Computed values

AgCuAsO₄ in I4̄, tetragonal was studied in DFT (r2SCAN), where its lattice constant a equals 5.667 Å and its lattice constant c equals 5.893 Å.
Within HSE06+D3(BJ), the V_Pt⁰ defect (next to 6 Se) in Nb₂Pt₃S₈Se₂ in P3̄m1, trigonal (45-atom cell) (remark: doubtful: the cells may differ in a second way, such as a distortion that only some of them made, so their differences needn't come from the stated change) is found to have a density of states within about 0.4 eV of the Fermi level of 0.184 states/eV per atom.
Within DFT (PBEsol), TaTi₂Mo₅ in P4₂/mmc, tetragonal is found to have a density of states within about 0.4 eV of the Fermi level of 0.983 states/eV per atom, a shear modulus (Hill average) of 60.45 GPa, a Young's modulus (Hill average) of 166.4 GPa, an elastic constant C11 of 347.6 GPa, an elastic constant C12 of 165.5 GPa and an elastic constant C13 of 163.0 GPa.
Within DFT (r2SCAN), VRuRhZn in F4̄3m, cubic is found to have a density of states within about 0.2 eV of the Fermi level of 0.208 states/eV per atom and a mean Fermi velocity of 2.574 10⁵ m/s.
Within r²SCAN+D3(BJ), the K₄ZnSb₂(101̄0) surface in R3̄m, rhombohedral (8.6 Å film) is found to have a calculated band gap of 0.74 eV.
C substituting for O in Sc5O2 in C2/c (25% C) was studied in MS0, where its density of states within about 0.4 eV of the Fermi level equals 0.973 states/eV per atom.
A sheet of CrOCl in Pmmn (2 layers) was studied in rev-vdW-DF2, where its calculated band gap equals 0.63 eV. In the lab, bulk CrOCl (Pmmn) shows a band gap of 3.2 eV.
Within EAM (force field), the MgZrPdAg(110) surface in F4̄3m, cubic (18.6 Å film) is found to have a surface energy of 1.24 J/m².
Ca₂Cr₃O₈ in C2/m, monoclinic was studied in DFT (r2SCAN), where its density of states within about 0.4 eV of the Fermi level equals 0.331 states/eV per atom, its spin polarisation near the Fermi level equals 100 % and its largest spin moment on one atom equals 1.951 μB.
Within hybrid DFT (HSE06), Cd substituting for Sb (5-fold site) in Sr2Ir4SnSb3 in C222 (1 in 9) (remark: doubtful: it includes the strain energy of another functional's geometry) is found to have a substitution energy of 1.68 eV.
Within SG4, the Lu₂S₂Te(010) surface in Immm, orthorhombic (5.2 Å film) is found to have an ionization potential of 5.58 eV.
Within r²SCAN+SOC, the (11-20) surface of Ta2N in P-31m (5.3 Å film) is found to have a density of states within about 0.2 eV of the Fermi level of 0.847 states/eV per atom.
NiCuAl3 in P3m1 was studied in optB88-vdW (remark: doubtful: it includes the strain energy of another functional's geometry), where its formation energy equals -0.45 eV per atom.
Within HSEsol, Ga₅Al₂N₅P₂ in P1, triclinic is found to have a calculated widest gap near the Fermi level of 0.847 eV and a calculated gap between filled and empty levels of 0.847 eV.
Zn substituting for Al (site 2 of 4) in Sr2Ga3Al5 in C222 (1 in 15) was studied in MACE-MPA-0 (machine-learned potential), where its substitution energy equals -0.06 eV.
the FeCo₄Ni₄(001) surface in I4/mmm, tetragonal (3.5 Å film) was studied in PBEsol+DMFT, where its largest lasting moment of a d shell in the paramagnet equals 2.780 μB and its largest instantaneous moment of a d shell equals 2.904 μB.
Within BEEF-vdW, NbAu₂ in Cmmm, orthorhombic is found to have a density of states within about 0.4 eV of the Fermi level of 0.417 states/eV per atom.
the Y₅AuTe₄(001) surface in I4/m, tetragonal (12.1 Å film) was studied in DFT (r2SCAN), where its surface energy equals 0.55 J/m².
Within DFT (PBEsol), NiPtAl in Pnma, orthorhombic is found to have a bulk modulus of 207 GPa.
Within PET-OMAD-S (machine-learned potential), the CaTiIr₂Ge(100) surface in I4̄m2, tetragonal (8.1 Å film) is found to have a surface energy of 1.42 J/m².
NaLi₂AcP₂ in P3̄m1, trigonal was studied in DFT (PBEsol), where its calculated widest gap near the Fermi level equals 0.818 eV and its calculated gap between filled and empty levels equals 0.818 eV.
ScPt₂Ag in I4/mmm, tetragonal was studied in DFT (r2SCAN), where its density of states within about 0.4 eV of the Fermi level equals 0.332 states/eV per atom.
The Ga_Sn defect in SrSn₂ in P3̄m1, trigonal (1 in 18) was studied in PET-MAD-S 1.6 (machine-learned potential), where its substitution energy equals -0.01 eV.
The W_Ge⁰ defect (next to 4 Mo, 5 Si and 1 W) in W₂MoGe₂Si₄ in I4mm, tetragonal (36-atom cell, from the pure elements) was studied in PET-OMAD-S (machine-learned potential), where its formation energy equals 2.36 eV.
La₂CuSi₂ in C2/m, monoclinic was studied in DFT (r2SCAN), where its lattice constant a equals 11.23 Å, its lattice constant b equals 4.263 Å, its lattice constant c equals 10.84 Å, its density equals 5.785 g/cm³, its mean distance to the nearest neighbour equals 2.705 Å and its β of the conventional cell equals 118.4 °.
The Cdᵢ⁰ defect in Cd₈SSeTe₆ in R3m, rhombohedral (48-atom cell, from the pure elements) was studied in DFT (PBEsol), where its formation energy equals 1.54 eV.
Zn₃SSeTe in Imm2, orthorhombic was studied in hybrid DFT (HSE06), where its calculated band gap equals 2.05 eV.
Within DFT (PBEsol), In substituting for Hf (8-fold site) in Hf5Ge3 in P63/mcm (1 in 20) is found to have a substitution energy of 2.21 eV.
The V_Y⁰ defect in YCuSi in P4/nmm, tetragonal (24-atom cell) was studied in hybrid DFT (HSE06), where its density of states within about 0.4 eV of the Fermi level equals 0.285 states/eV per atom.
The Oᵢ⁰ defect in Pd₇Cu₃ in C2/m, monoclinic (30-atom cell) was studied in DFT (r2SCAN), where its density of states within about 0.4 eV of the Fermi level equals 0.962 states/eV per atom.
Within r²SCAN+rVV10, the V_Se⁰ defect (site 2 of 3) in Pt₄SSe₃Te₄ in Pm, monoclinic (24-atom cell, from the pure elements) is found to have a formation energy of 1.66 eV.
The (100) surface of BaGaAlTe4 in P4/nbm (8.4 Å film) was studied in HSE12, where its electron affinity equals 3.43 eV.